First-principles data

Q: What does PET-MAD-S 1.6+D3(BJ) (machine-learned potential) give for trigonal ordered In₀.₅Ga₀.₅Se (space group P3̄m1, #164) (remark: without LO-TO splitting)?
A: The ω_max(Γ) is 269 cm^-1.

Q: What does DFT-PBE give for a zinc dopant on a gallium site in monoclinic GaAl₃As₂SbP (space group Pm, #6) (1 in 4) (remark: doubtful)?
A: The ΔE_sub is 0.44 eV.

Q: What does WC give for an aluminum dopant on a germanium site (10-fold site) in orthorhombic MoGeSi (space group Pmn2₁, #31) (25% Al)?
A: The DOS near EF (about ±0.4 eV) is 0.259 states/eV per atom.

Q: What does WC give for a lead dopant on an indium site in CuAu-ordered In₀.₅Ga₀.₅P (1 in 8) (remark: doubtful: it includes the strain energy of another functional's geometry)?
A: The ΔE_sub is 1.68 eV.

Task: estimate the DFT-PBEsol result for trigonal InAl₂P₂As(112̄0) (space group P3m1, #156) (8.0 Å film).
Answer: avg. NN distance rNN 2.391 Å, distance between the top and bottom atomic planes of the slab 6.753 Å and shortest nearest-neighbor distance 2.340 Å

Q: What does DFT-PBEsol give for rhombohedral InAlCTe(112̄0) (space group R3m, #160) (7.7 Å film)?
A: The E_vac − E_VBM is 4.92 eV.

Q: What does PW91 give for CrB-type vanadium monoboride?
A: The DOS near EF (about ±0.2 eV) is 0.311 states/eV per atom and the ⟨vF⟩ is 3.818 10⁵ m/s.

Q: What does PET-OMat-S (machine-learned potential) give for monoclinic Mg₂GeSiN₄ (space group P2₁, #4)?
A: The formation enthalpy is -0.93 eV per atom.

Task: estimate the DFT (LDA) result for orthorhombic HfSnS₄(110) (space group Imma, #74) (5.2 Å film).
Answer: E_vac − E_VBM 6.05 eV

Q: What does PBE0@PBE give for the (11-20) surface of CdHgS2 (space group R3m) (10.5 Å film)?
A: The E_vac − E_VBM is 6.76 eV.

Q: What does DFT-r2SCAN give for a 2D slab of W₃Te₅Se?
A: The average in-plane Young's modulus Y2D is 95.44 N/m.

Task: estimate the DFT-PBE result for a (0001) film of CaMg2Sb2 (about 8 Å thick, with Cd for the outermost Mg).
Answer: electron affinity χ 3.36 eV

Task: estimate the DFT-PBEsol result for an aluminum dopant on a germanium site in orthorhombic GeSi₂N₄ (space group Imma, #74) (1 in 4).
Answer: calculated widest gap in the density of states around EF 2.074 eV and calculated E_LUMO − E_HOMO 0.000 eV

Q: What does DFT-PBE give for tetragonal ordered Hf₀.₂₅Ti₀.₇₅N(110) (space group P4/mmm, #123) (8.7 Å film)?
A: The DOS near EF (about ±0.2 eV) is 0.506 states/eV per atom.

Task: estimate the DFT (LDA) result for Si2GeSn (space group P3m1) (remark: doubtful: it includes the strain energy of another functional's geometry).
Answer: formation enthalpy 0.13 eV per atom

Q: What does MEAM (force field) give for rhombohedral MgAl₄(101̄1) (space group R3̄m, #166) (5.0 Å film)?
A: The surface energy γ is 0.82 J/m².